orthorhombic AgCu4CoSn2 in Pmm2, no. 25, +2% (010) biaxial strain, out-of-plane dimension fixed by r2SCAN -> net magnetic moment 0.21 μB per atom
trigonal Cs2LiVI6 in P-3m1, no. 164 by optB86b-vdW -> net magnetic moment 0.20 μB per atom
rhombohedral CeHI2 in R3m, no. 160 by r2SCAN+D3(BJ) -> net magnetic moment 0.25 μB per atom
monoclinic Sc3CoRh2Pt6 in C2/m, no. 12 by PBEsol -> net magnetic moment 0.15 μB per atom
trigonal Mn2Fe3Tl4 in P-3m1, no. 164, pressure: 12 GPa by HSE06 -> net magnetic moment 1.82 μB per atom
monoclinic NaCrHfTe4 in Cm, no. 8 by HISS -> net magnetic moment 0.43 μB per atom
HfPdCoGa in F-43m by WC -> net magnetic moment 0.12 μB per atom
orthorhombic Ni3Fe in Pmmn, no. 59, -3% (001) biaxial strain, out-of-plane dimension fixed by GAM -> net magnetic moment 1.17 μB per atom [experimental value: unstrained Fe0.25Ni0.75 (Pm-3m): saturation moment per atom 1.22 μB (single crystal, 300 K, atomically ordered, volume magnetization)]
cubic C4H12Br4FeAs in F-43m, no. 216, pressure: 2 GPa by HSEsol -> net magnetic moment 0.23 μB per atom
cubic Cu2MnGa in Fm-3m, no. 225, AFM ↑↑↓↓ by r2SCAN -> net magnetic moment 0.00 μB per atom
monoclinic Co2Ag2CuRu in C2/m, no. 12 by HSE06 -> net magnetic moment 0.98 μB per atom
monoclinic VFe2Pt2 in C2/m, no. 12, uniaxial [010] strain of +1% by r2SCAN (remark: doubtful) -> net magnetic moment 0.90 μB per atom